r²SCAN gives C₇Si (P3m1) a VRH shear modulus G of 355.7 GPa, an aggregate Young's modulus Y (VRH) of 796.2 GPa, an elastic constant C11 of 832.9 GPa, an elastic constant C12 of 95.19 GPa and an elastic constant C13 of 65.52 GPa.